Relaxed structures from a DFT study of Mg on Au's site at the 1/2⟨110⟩ 60° dislocation in Au (Fm-3m)

They can include metastable forms and reference structures, such as a clean host or a free molecule. Learned potentials proposed many of the starting structures, and made any amorphous part.

The defect in the dipole's cell (Au629Mg), relaxed in PBEsol with the first 429 atoms held:
630
Lattice="43.9403 0 -0.7218 1.2405 28.2963 0.7132 0 0 8.6613" pbc="T T T"
Au 36.045 0.956 -0.277
Au 20.598 1.246 -0.286
Au 27.482 3.318 -0.309
Au 32.586 3.256 -0.284
Au 22.343 3.484 -0.265
Au 42.462 10.467 -0.264
Au 44.093 12.923 -0.321
Au 37.706 3.279 -0.156
Au 29.203 5.614 -0.243
Au 34.266 5.583 -0.192
Au 24.117 5.735 -0.234
Au 30.933 7.942 -0.177
Au 25.957 8.037 -0.189
Au 40.888 8.031 -0.162
Au 37.557 10.347 -0.157
Au 39.202 12.779 -0.186
Au 40.848 15.215 -0.201
Au 42.473 17.647 -0.219
Au 41.219 1.049 -0.068
Au 39.33 5.637 -0.109
Au 35.922 7.942 -0.146
Au 42.842 3.41 -0.025
Au 3.418 10.666 0.269
Au 1.867 8.208 0.388
Au 1.799 15.387 0.369
Au 20.11 27.293 0.397
Au 40.818 26.998 0.543
Au 42.774 22.468 0.58
Au 0.494 5.775 0.713
Au 44.384 24.811 0.692
Au 2.457 1.239 0.805
Au 4.097 3.591 0.917
Au 7.662 1.351 1.085
Au 30.035 3.273 1.136
Au 18.012 1.334 1.193
Au 12.848 1.4 1.218
Au 35.143 3.259 1.212
Au 24.919 3.391 1.15
Au 19.751 3.582 1.217
Au 31.735 5.588 1.218
Au 26.666 5.664 1.198
Au 21.545 5.822 1.233
Au 5.761 5.899 1.224
Au 43.357 8.107 1.224
Au 40.011 10.398 1.245
Au 41.647 12.837 1.196
Au 43.294 15.285 1.17
Au 38.634 0.983 1.28
Au 9.334 3.659 1.262
Au 14.542 3.7 1.284
Au 36.798 5.597 1.295
Au 16.305 5.97 1.303
Au 33.429 7.931 1.283
Au 28.44 7.978 1.257
Au 38.409 7.977 1.301
Au 23.492 8.119 1.263
Au 18.646 8.322 1.307
Au 41.597 20.023 1.274
Au 43.805 1.14 1.448
Au 40.27 3.332 1.357
Au 41.872 5.698 1.374
Au 11.007 5.981 1.366
Au 9.122 8.33 1.445
Au 13.89 8.419 1.369
Au 20.42 10.669 1.357
Au 15.572 10.831 1.417
Au 10.721 10.801 1.496
Au 12.356 13.234 1.533
Au 17.24 13.196 1.471
Au 18.917 15.545 1.533
Au 4.005 22.616 1.545
Au 2.067 27.171 1.468
Au 5.866 10.718 1.619
Au 7.485 13.149 1.627
Au 9.132 15.587 1.625
Au 14.023 15.634 1.564
Au 10.79 18.008 1.618
Au 15.715 18.008 1.606
Au 7.477 20.34 1.625
Au 12.456 20.394 1.639
Au 9.081 22.722 1.625
Au 5.604 24.982 1.56
Au 7.237 27.334 1.633
Au 4.296 8.295 1.67
Au 4.246 15.476 1.737
Au 5.88 17.917 1.686
Au 2.531 20.204 1.712
Au 17.445 20.357 1.665
Au 14.144 22.739 1.703
Au 10.732 25.063 1.705
Au 0.971 10.565 1.813
Au 2.598 13.026 1.765
Au 0.98 17.745 1.847
Au 15.841 25.058 1.786
Au 12.407 27.382 1.825
Au 17.54 27.356 1.858
Au 41.772 24.726 1.986
Au 43.414 27.073 2.108
Au 1.488 3.501 2.22
Au 3.093 5.848 2.314
Au 5.052 1.319 2.366
Au 36.045 0.956 2.61
Au 20.598 1.246 2.601
Au 10.262 1.38 2.627
Au 27.482 3.318 2.578
Au 32.586 3.256 2.603
Au 22.343 3.484 2.622
Au 6.723 3.623 2.591
Au 29.203 5.614 2.644
Au 42.462 10.467 2.623
Au 44.093 12.923 2.566
Au 44.024 20.101 2.555
Au 15.429 1.388 2.66
Au 37.706 3.279 2.731
Au 11.938 3.695 2.737
Au 17.148 3.66 2.698
Au 34.266 5.583 2.695
Au 24.117 5.735 2.653
Au 18.942 5.908 2.709
Au 30.933 7.942 2.711
Au 35.922 7.942 2.741
Au 25.957 8.037 2.698
Au 40.888 8.031 2.725
Au 21.054 8.219 2.725
Au 37.557 10.347 2.73
Au 39.202 12.779 2.701
Au 40.848 15.215 2.687
Au 42.473 17.647 2.668
Au 41.219 1.049 2.819
Au 39.33 5.637 2.779
Au 8.383 5.939 2.796
Au 13.651 5.997 2.784
Au 11.514 8.386 2.846
Au 16.263 8.397 2.781
Au 22.843 10.556 2.78
Au 17.998 10.77 2.828
Au 42.842 3.41 2.863
Au 13.146 10.839 2.897
Au 19.678 13.114 2.891
Au 14.798 13.238 2.943
Au 1.439 22.538 2.922
Au 3.031 24.902 2.941
Au 6.713 8.3 2.967
Au 8.297 10.752 2.992
Au 9.92 13.196 3.019
Au 11.576 15.624 3.033
Au 16.472 15.608 2.99
Au 18.173 17.963 3.049
Au 6.548 22.679 3.028
Au 4.653 27.264 2.984
Au 5.044 13.1 3.134
Au 6.69 15.538 3.118
Au 8.333 17.971 3.086
Au 13.252 18.023 3.052
Au 4.998 20.283 3.091
Au 9.963 20.378 3.069
Au 14.952 20.387 3.098
Au 11.613 22.74 3.112
Au 8.168 25.039 3.072
Au 3.418 10.666 3.156
Au 3.428 17.845 3.199
Au 16.676 22.719 3.165
Au 18.393 25.019 3.232
Au 13.289 25.069 3.204
Au 9.827 27.364 3.191
Au 1.867 8.208 3.275
Au 1.799 15.387 3.256
Au 20.11 27.293 3.284
Au 14.975 27.384 3.3
Au 40.818 26.998 3.43
Au 42.774 22.468 3.467
Au 0.494 5.775 3.6
Au 44.384 24.811 3.579
Au 2.457 1.239 3.692
Au 4.097 3.591 3.804
Au 7.662 1.351 3.972
Au 30.035 3.273 4.023
Au 24.919 3.391 4.037
Au 18.012 1.334 4.08
Au 12.848 1.4 4.105
Au 35.143 3.259 4.099
Au 19.751 3.582 4.104
Au 9.334 3.659 4.149
Au 31.735 5.588 4.105
Au 26.666 5.664 4.085
Au 21.545 5.822 4.12
Au 5.761 5.899 4.111
Au 28.44 7.978 4.144
Au 43.357 8.107 4.111
Au 40.011 10.398 4.132
Au 41.647 12.837 4.083
Au 43.294 15.285 4.057
Au 38.634 0.983 4.167
Au 40.27 3.332 4.244
Au 14.542 3.7 4.171
Au 36.798 5.597 4.182
Au 16.305 5.97 4.191
Au 33.429 7.931 4.17
Au 38.409 7.977 4.188
Au 23.492 8.119 4.15
Au 18.646 8.322 4.194
Au 20.42 10.669 4.245
Au 41.597 20.023 4.161
Au 43.805 1.14 4.335
Au 41.872 5.698 4.261
Au 11.007 5.981 4.253
Au 9.122 8.33 4.332
Au 13.89 8.419 4.257
Au 15.572 10.831 4.304
Au 10.721 10.801 4.383
Au 12.356 13.234 4.42
Au 17.24 13.196 4.358
Au 18.917 15.545 4.42
Au 4.005 22.616 4.433
Au 5.604 24.982 4.447
Au 2.067 27.171 4.355
Au 5.866 10.718 4.506
Au 7.485 13.149 4.514
Au 9.132 15.587 4.512
Au 14.023 15.634 4.451
Au 10.79 18.008 4.505
Au 15.715 18.008 4.493
Au 7.477 20.34 4.512
Au 12.456 20.394 4.526
Au 9.081 22.722 4.512
Au 7.237 27.334 4.52
Au 4.296 8.295 4.557
Au 4.246 15.476 4.624
Au 5.88 17.917 4.573
Au 2.531 20.204 4.599
Au 17.445 20.357 4.552
Au 14.144 22.739 4.59
Au 10.732 25.063 4.592
Au 0.971 10.565 4.7
Au 2.598 13.026 4.652
Au 0.98 17.745 4.734
Au 15.841 25.058 4.673
Au 12.407 27.382 4.712
Au 17.54 27.356 4.746
Au 41.772 24.726 4.873
Au 43.414 27.073 4.996
Au 1.488 3.501 5.107
Au 3.093 5.848 5.201
Au 5.052 1.319 5.253
Au 44.024 20.101 5.442
Au 36.045 0.956 5.497
Au 20.598 1.246 5.488
Au 10.262 1.38 5.514
Au 15.429 1.388 5.547
Au 27.482 3.318 5.465
Au 32.586 3.256 5.49
Au 22.343 3.484 5.51
Au 6.723 3.623 5.478
Au 29.203 5.614 5.531
Au 24.117 5.735 5.54
Au 42.462 10.467 5.51
Au 44.093 12.923 5.453
Au 37.706 3.279 5.618
Au 11.938 3.695 5.624
Au 17.148 3.66 5.586
Au 34.266 5.583 5.582
Au 18.942 5.908 5.596
Au 30.933 7.942 5.598
Au 35.922 7.942 5.628
Au 25.957 8.037 5.586
Au 40.888 8.031 5.612
Au 21.054 8.219 5.612
Au 37.557 10.347 5.617
Au 39.202 12.779 5.588
Au 40.848 15.215 5.574
Au 42.473 17.647 5.555
Au 41.219 1.049 5.706
Au 39.33 5.637 5.666
Au 8.383 5.94 5.683
Au 13.651 5.997 5.671
Au 11.514 8.386 5.733
Au 16.263 8.397 5.668
Au 22.843 10.556 5.667
Au 17.998 10.77 5.715
Au 42.842 3.41 5.75
Au 13.145 10.839 5.784
Au 19.678 13.114 5.778
Au 14.798 13.238 5.83
Au 1.439 22.538 5.809
Au 3.031 24.902 5.828
Au 6.713 8.3 5.855
Au 8.297 10.752 5.879
Au 9.92 13.196 5.906
Au 11.576 15.624 5.92
Au 16.472 15.608 5.877
Au 13.252 18.023 5.939
Au 18.173 17.963 5.936
Au 6.548 22.679 5.916
Au 4.653 27.264 5.871
Au 3.418 10.666 6.043
Au 5.044 13.1 6.021
Au 6.69 15.538 6.005
Au 8.333 17.971 5.973
Au 4.998 20.283 5.978
Au 9.963 20.378 5.956
Au 14.952 20.387 5.985
Au 11.613 22.74 5.999
Au 8.168 25.039 5.959
Au 1.799 15.387 6.143
Au 3.428 17.845 6.086
Au 16.676 22.719 6.052
Au 18.393 25.019 6.119
Au 13.289 25.069 6.091
Au 9.827 27.364 6.078
Au 1.867 8.208 6.162
Au 20.11 27.293 6.171
Au 14.975 27.384 6.187
Au 40.818 26.998 6.317
Au 42.774 22.468 6.354
Au 0.494 5.775 6.487
Au 44.384 24.811 6.466
Au 2.457 1.239 6.579
Au 4.097 3.591 6.692
Au 7.662 1.351 6.859
Au 30.035 3.273 6.91
Au 24.919 3.391 6.925
Au 43.294 15.285 6.944
Au 18.012 1.334 6.968
Au 12.848 1.4 6.992
Au 35.143 3.259 6.987
Au 19.751 3.582 6.991
Au 9.334 3.659 7.037
Au 31.735 5.588 6.992
Au 26.666 5.664 6.973
Au 21.545 5.822 7.007
Au 5.761 5.899 6.998
Au 28.44 7.978 7.031
Au 23.492 8.119 7.038
Au 43.357 8.107 6.999
Au 40.011 10.398 7.019
Au 41.647 12.837 6.971
Au 41.597 20.023 7.048
Au 38.634 0.983 7.053
Au 40.27 3.332 7.131
Au 14.542 3.7 7.058
Au 36.798 5.597 7.069
Au 41.872 5.698 7.149
Au 11.007 5.981 7.14
Au 16.305 5.97 7.078
Au 33.429 7.931 7.057
Au 38.409 7.977 7.075
Au 18.646 8.322 7.081
Au 13.89 8.419 7.144
Au 20.42 10.669 7.131
Au 43.805 1.14 7.223
Au 9.122 8.33 7.219
Au 15.572 10.831 7.191
Au 17.24 13.196 7.245
Au 2.067 27.171 7.242
Au 10.721 10.801 7.27
Au 12.356 13.234 7.307
Au 18.917 15.545 7.307
Au 14.023 15.634 7.338
Au 4.005 22.616 7.32
Au 5.604 24.982 7.334
Au 4.296 8.295 7.444
Au 5.866 10.718 7.393
Au 7.485 13.149 7.402
Au 9.132 15.587 7.399
Au 10.79 18.008 7.392
Au 15.715 18.008 7.38
Au 7.477 20.34 7.399
Au 12.456 20.394 7.413
Au 17.445 20.357 7.439
Au 9.081 22.722 7.399
Au 7.237 27.334 7.407
Au 2.598 13.026 7.539
Au 4.246 15.476 7.511
Au 5.88 17.917 7.461
Au 2.531 20.204 7.486
Au 14.144 22.739 7.477
Au 10.732 25.063 7.479
Au 0.971 10.565 7.586
Au 0.98 17.745 7.621
Au 15.841 25.058 7.56
Au 12.407 27.382 7.599
Au 17.54 27.356 7.633
Au 41.772 24.726 7.76
Au 43.414 27.073 7.883
Au 1.488 3.502 7.994
Au 5.052 1.319 8.14
Au 3.093 5.848 8.088
Au 44.024 20.101 8.33
Au 10.262 1.38 8.401
Au 15.429 1.388 8.434
Au 6.723 3.623 8.365
Au 11.938 3.695 8.511
Au 17.148 3.66 8.472
Au 18.942 5.908 8.483
Au 21.054 8.219 8.499
Au 8.383 5.939 8.569
Au 13.651 5.997 8.558
Au 11.514 8.386 8.62
Au 16.263 8.397 8.555
Au 22.843 10.556 8.554
Au 17.998 10.77 8.602
Au 6.713 8.3 8.741
Au 13.146 10.839 8.671
Au 19.678 13.114 8.665
Au 14.798 13.238 8.717
Au 1.439 22.538 8.695
Au 3.031 24.902 8.715
Au 8.297 10.752 8.766
Au 9.92 13.196 8.793
Au 11.576 15.624 8.807
Au 16.472 15.608 8.764
Au 13.252 18.023 8.826
Au 18.173 17.963 8.823
Au 9.963 20.378 8.843
Au 6.548 22.679 8.802
Au 8.168 25.039 8.846
Au 4.653 27.264 8.757
Au 5.044 13.1 8.908
Au 6.69 15.538 8.892
Au 8.333 17.971 8.86
Au 4.998 20.283 8.865
Au 14.952 20.387 8.872
Au 11.613 22.74 8.886
Au 16.676 22.719 8.939
Au 3.428 17.845 8.973
Au 18.393 25.019 9.006
Au 13.289 25.069 8.977
Au 9.827 27.364 8.965
Au 14.975 27.384 9.074
Au 30.899 0.943 -0.38
Au 25.763 1.048 -0.358
Au 32.637 10.303 -0.127
Au 27.718 10.378 -0.125
Au 29.419 12.73 -0.065
Au 34.317 12.697 -0.105
Au 35.973 15.123 -0.089
Au 37.598 17.568 -0.061
Au 24.541 12.894 -0.035
Au 31.094 15.094 -0.014
Au 26.218 15.237 0.036
Au 32.753 17.482 0.031
Au 39.181 20.024 -0.03
Au 21.355 15.452 0.074
Au 27.912 17.611 0.102
Au 23.055 17.791 0.145
Mg 29.645 19.93 0.14
Au 34.386 19.932 0.081
Au 32.158 22.321 0.145
Au 37.479 22.381 0.119
Au 24.849 20.126 0.199
Au 19.932 20.302 0.224
Au 26.937 22.436 0.215
Au 33.915 24.617 0.183
Au 28.728 24.677 0.227
Au 21.759 22.606 0.272
Au 39.143 24.696 0.315
Au 23.528 24.859 0.303
Au 30.443 26.946 0.265
Au 35.604 26.936 0.287
Au 25.272 27.099 0.325
Au 33.466 0.941 1.091
Au 28.333 0.979 1.065
Au 23.182 1.144 1.118
Au 30.173 10.324 1.317
Au 35.1 10.313 1.308
Au 25.276 10.456 1.324
Au 36.761 12.732 1.305
Au 38.408 15.169 1.304
Au 40.027 17.601 1.315
Au 31.868 12.692 1.362
Au 26.978 12.803 1.392
Au 22.11 13.006 1.427
Au 33.536 15.087 1.396
Au 35.176 17.518 1.434
Au 28.655 15.157 1.453
Au 23.787 15.342 1.5
Au 30.328 17.517 1.508
Au 31.997 19.894 1.544
Au 36.775 19.99 1.485
Au 25.48 17.682 1.569
Au 20.62 17.888 1.6
Au 27.274 20.028 1.605
Au 29.548 22.346 1.616
Au 34.842 22.337 1.554
Au 31.318 24.627 1.645
Au 22.401 20.224 1.661
Au 40.107 22.421 1.676
Au 24.328 22.519 1.691
Au 19.211 22.674 1.725
Au 36.527 24.657 1.65
Au 26.118 24.763 1.707
Au 33.022 26.922 1.701
Au 27.858 27.007 1.732
Au 20.953 24.951 1.775
Au 38.204 26.967 1.825
Au 22.687 27.201 1.808
Au 30.899 0.943 2.507
Au 25.761 1.052 2.527
Au 32.637 10.301 2.758
Au 27.718 10.378 2.761
Au 29.419 12.731 2.821
Au 34.317 12.696 2.782
Au 35.974 15.122 2.798
Au 37.599 17.567 2.826
Au 24.542 12.896 2.852
Au 31.097 15.083 2.876
Au 26.22 15.236 2.922
Au 32.753 17.479 2.922
Au 39.185 20.023 2.853
Au 21.355 15.452 2.962
Au 27.902 17.579 2.988
Au 23.055 17.79 3.032
Au 29.646 19.938 3.007
Au 34.393 19.931 2.973
Au 32.213 22.323 3.031
Au 37.483 22.381 3.005
Au 24.837 20.127 3.092
Au 19.927 20.301 3.109
Au 26.917 22.434 3.103
Au 33.926 24.625 3.07
Au 28.711 24.685 3.12
Au 21.756 22.605 3.158
Au 39.145 24.697 3.202
Au 23.526 24.86 3.189
Au 30.441 26.944 3.152
Au 35.606 26.939 3.175
Au 25.27 27.1 3.211
Au 33.466 0.94 3.979
Au 28.334 0.979 3.953
Au 23.182 1.144 4.006
Au 30.173 10.324 4.204
Au 35.1 10.312 4.195
Au 25.275 10.455 4.211
Au 36.76 12.731 4.192
Au 38.409 15.168 4.192
Au 40.028 17.601 4.202
Au 31.87 12.681 4.25
Au 26.977 12.8 4.28
Au 22.111 13.006 4.314
Au 28.656 15.146 4.343
Au 33.538 15.083 4.283
Au 35.177 17.516 4.32
Au 23.788 15.343 4.387
Au 30.327 17.503 4.4
Au 32.011 19.901 4.445
Au 36.789 19.989 4.37
Au 34.861 22.34 4.444
Au 25.481 17.682 4.457
Au 20.62 17.887 4.488
Au 27.262 20.028 4.502
Au 22.386 20.223 4.548
Au 29.546 22.361 4.506
Au 31.318 24.624 4.528
Au 36.533 24.661 4.538
Au 40.108 22.421 4.563
Au 24.319 22.521 4.579
Au 19.21 22.673 4.612
Au 26.113 24.766 4.595
Au 33.02 26.922 4.589
Au 27.851 27.018 4.62
Au 20.953 24.951 4.662
Au 38.206 26.968 4.712
Au 22.687 27.201 4.696
Au 30.899 0.942 5.395
Au 25.761 1.051 5.418
Au 32.637 10.299 5.648
Au 27.718 10.377 5.649
Au 29.419 12.728 5.71
Au 34.317 12.695 5.67
Au 24.542 12.896 5.739
Au 35.974 15.122 5.686
Au 37.599 17.567 5.713
Au 39.185 20.024 5.746
Au 31.097 15.084 5.757
Au 26.22 15.237 5.811
Au 21.356 15.452 5.849
Au 32.752 17.482 5.805
Au 34.395 19.93 5.849
Au 27.903 17.581 5.873
Au 23.055 17.791 5.92
Au 29.643 19.942 5.94
Au 32.213 22.325 5.913
Au 37.482 22.381 5.894
Au 24.838 20.128 5.968
Au 19.927 20.302 6.001
Au 26.914 22.437 5.985
Au 21.757 22.605 6.046
Au 33.926 24.626 5.957
Au 28.711 24.684 5.996
Au 30.44 26.944 6.039
Au 39.144 24.697 6.09
Au 23.527 24.86 6.078
Au 35.606 26.939 6.062
Au 25.271 27.099 6.1
Au 28.333 0.979 6.84
Au 33.466 0.94 6.866
Au 23.183 1.143 6.893
Au 30.173 10.324 7.092
Au 35.1 10.312 7.083
Au 25.275 10.456 7.098
Au 31.868 12.692 7.137
Au 36.761 12.732 7.079
Au 38.408 15.169 7.079
Au 40.027 17.601 7.09
Au 26.977 12.802 7.167
Au 22.111 13.007 7.2
Au 33.535 15.087 7.17
Au 28.655 15.153 7.233
Au 35.176 17.517 7.207
Au 23.788 15.344 7.274
Au 30.326 17.513 7.291
Au 25.482 17.685 7.345
Au 32.002 19.901 7.344
Au 36.776 19.99 7.258
Au 34.843 22.338 7.333
Au 20.62 17.888 7.375
Au 27.278 20.036 7.4
Au 22.402 20.224 7.435
Au 29.548 22.343 7.398
Au 40.106 22.421 7.45
Au 31.317 24.626 7.411
Au 36.528 24.658 7.426
Au 24.329 22.52 7.468
Au 19.211 22.674 7.5
Au 26.118 24.762 7.485
Au 20.953 24.951 7.549
Au 33.022 26.922 7.476
Au 27.859 27.005 7.508
Au 38.204 26.967 7.599
Au 22.687 27.201 7.583
